Simulation summary

Be-doped tetragonal (P42/nmc) HfO2 with Be on 3.12% of cation sites and compensating vacancies on 1.56% of O sites, lattice-matched to the polar phase's (111) plane under 0% biaxial strain, own minimum-energy orientation, cation disorder from a single Hf31BeO63 SQS by DFT-r2SCAN (remark: not checked against measurements; the tetragonal cell is distorted, and is tetragonal only on average; the atoms moved further after the cell was relaxed, which leaves some stress) → shortest edge of the pseudocubic cell 5.058 Å, middle edge of the pseudocubic cell 5.076 Å, longest edge of the pseudocubic cell 5.183 Å